First-principles data

## β-Si₃N₄, Ptᵢ defect, electrically neutral
HSE06 results
Pt–N interatomic distance (3 closest N neighbours): 2.37 Å
Pt–N stretching force constant for the 3 nearest N neighbors: 1.6 eV/Å²